DFT results

Within PBEsol, ordered Cd₀.₂₅Zn₀.₇₅Se (space group Pm) is found to have a lattice parameter along the a axis of 6.658 Å, a unit-cell parameter b of 4.043 Å, a c-axis lattice parameter of 7.040 Å, a calculated density of 5.472 g cm⁻³, a mean nearest-neighbour distance of 2.458 Å and a lattice angle β of the conventional cell of 90.06 deg. MoS₂Se₂V (space group P6̄m2) (+1.5% biaxial strain in the (0001) plane) was studied in PBE+D3(BJ), where its lattice parameter along the a axis equals 3.265 Å, its c-axis lattice parameter equals 11.94 Å, its calculated density equals 5.558 g cm⁻³, its mean nearest-neighbour distance equals 2.450 Å, its minimum distance from Mo to its nearest neighbors equals 2.522 Å and its d_max from Mo to its first coordination shell equals 2.522 Å. CoFeNiPd (space group Pmmm) was studied in PBEsol, where its lattice parameter along the a axis equals 3.561 Å, its unit-cell parameter b equals 3.580 Å, its c-axis lattice parameter equals 3.691 Å, its calculated density equals 9.876 g cm⁻³, its mean nearest-neighbour distance equals 2.525 Å and its minimum distance from Ni to its nearest neighbors equals 2.525 Å. Measurements on unstrained C5Ti8 (trigonal ordered, R-3m) find a = 6.115, c = 14.9 Å. Within PBE, C₅Ti₈ (space group R3̄m) (+0.75% uniaxial strain along [0001]) is found to have a lattice parameter along the a axis of 6.126 Å, a c-axis lattice parameter of 14.99 Å, a calculated density of 4.530 g cm⁻³, a mean nearest-neighbour distance of 2.117 Å, a minimum distance from Ti to its nearest neighbors of 2.107 Å and a d_max from Ti to its first coordination shell of 2.168 Å. Within PBE+U, La3NiO6 (space group Cmc21) is found to have a lattice parameter along the a axis of 9.434 Å, a unit-cell parameter b of 11.86 Å and a c-axis lattice parameter of 5.688 Å. Within PBEsol, AlAs₂Ga₂InSb₂ (space group Pm) is found to have a lattice parameter along the a axis of 6.948 Å, a unit-cell parameter b of 4.238 Å, a c-axis lattice parameter of 7.333 Å, a calculated density of 5.188 g cm⁻³, a mean nearest-neighbour distance of 2.530 Å and a lattice angle β of the conventional cell of 90.03 deg. Co₄CrFeGe₂ (space group R3̄m) (-2% biaxial strain in the (0001) plane) was studied in PBEsol, where its lattice parameter along the a axis equals 3.926 Å, its c-axis lattice parameter equals 19.86 Å, its calculated density equals 9.186 g cm⁻³, its mean nearest-neighbour distance equals 2.397 Å, its minimum distance from Ge to its nearest neighbors equals 2.387 Å and its d_max from Ge to its first coordination shell equals 2.832 Å. Within PBE+D3(BJ), S₅SeSn₃ (space group P3m1) (-3% uniaxial strain along [0001]) is found to have a lattice parameter along the a axis of 3.705 Å, a c-axis lattice parameter of 16.95 Å, a calculated density of 4.907 g cm⁻³, a mean nearest-neighbour distance of 2.599 Å, a minimum distance from Se to its nearest neighbors of 2.683 Å and a d_max from Se to its first coordination shell of 2.683 Å. Within PBE, Co₂GeNiSi (space group P6̄m2) is found to have a lattice parameter along the a axis of 3.790 Å, a c-axis lattice parameter of 4.982 Å, a calculated density of 7.431 g cm⁻³, a mean nearest-neighbour distance of 2.358 Å, a minimum distance from Ge to its nearest neighbors of 2.491 Å and a d_max from Ge to its first coordination shell of 2.511 Å. FeGdGe₂O₇ (space group Cmme) was studied in PBE+U, where its lattice parameter along the a axis equals 7.906 Å, its unit-cell parameter b equals 13.82 Å and its c-axis lattice parameter equals 4.787 Å. Within PBE, K4CrPtF12 (space group R-3m) is found to have a lattice parameter along the a axis of 5.987 Å, a c-axis lattice parameter of 29.37 Å, a calculated density of 3.450 g cm⁻³ and a mean nearest-neighbour distance of 2.143 Å. Measurements on unstrained MnSe (cubic, Fm-3m) find a density of 5.59 g/cm³ (288 K). Within PBE, MnSe (space group I-4m2) (-2.4% biaxial strain in the (110) plane) is found to have a lattice parameter along the a axis of 4.161 Å, a c-axis lattice parameter of 5.576 Å, a calculated density of 4.613 g cm⁻³, a mean nearest-neighbour distance of 2.504 Å, a minimum distance from Se to its nearest neighbors of 2.504 Å and a d_max from Se to its first coordination shell of 2.504 Å.